compound & symmetry & system & theory & result \\
\hline
TiSSe & - & 2D sheet, +2.4% uniaxial strain in its plane, at right angles to a shortest lattice vector, other dimensions held & PET-OMat-S (machine-learned potential) & E(ε) − E(0) 3.801 meV/atom; uniaxial membrane stress (negative in compression) 1.428 N/m \\
PbRb$_{2}$O$_{3}$ & Cmcm & +1.6% uniaxial strain along [100], other dimensions held & SevenNet-0 (machine-learned potential) & E(ε) − E(0) 1.052 meV/atom; uniaxial stress (tension positive) 0.931 GPa \\